Computed values

compound & space group & theory & remark & result \\
\hline
Fe2BiGdO6 & R3 & r2SCAN & - & largest atomic moment 6.87 μB; magnetisation 0.68 T; lead of parallel spins over the best other order -196 meV per magnetic atom \\
Fe2Pr2O3Te2 & I4/mmm & r2SCAN & 4f moments left out & largest atomic moment 3.19 μB; magnetisation 0.00 T; lead of parallel spins over the best other order -44 meV per magnetic atom \\
Nb3MoB8 & P6/mmm & r2SCAN & the magnetic order is undecided & largest atomic moment 0.32 μB; magnetisation 0.04 T; size of the spin polarisation at Fermi level 9 %; lead of parallel spins over the best other order 1 meV per magnetic atom \\
Ra2BaCoO4(O2) & C2/c & r²SCAN+U & - & largest atomic moment 2.95 μB; magnetisation 0.00 T; lead of parallel spins over the best other order -6 meV per magnetic atom \\